Computed values

## tetragonal Cr1 Rh2 Sn1 (I4/mmm)
PBEsol+DMFT results
largest screened d-shell local moment in the paramagnetic phase: 3.292 μ_B
maximum instantaneous local moment of a d shell: 3.573 μ_B